First-principles data

PBEsol ΔSCF on r2SCAN+rVV10 geometries predicts that a surface Ta atom (bonded to 3 N, and to N and F of the adsorbate; 0.3 Å above the adsorbate-free surface's top heavy atom) beside reacted NF3 (split into N (on Ta) and 3 × F (on Ta)) on clean cubic TaN(100) in a distorted geometry (adsorbed at a surface density of 0.65 × 10¹⁴ per cm²) (remark: its lab check passed, but had no case like this; the thin slab distorts; the surface is metastable, as it has a lower form; the slab is probably too thin, so it may be 0.4 eV off; other products may be lower) has a Ta 4f7/2 relative binding energy (substrate line set to zero) of 0.70 eV.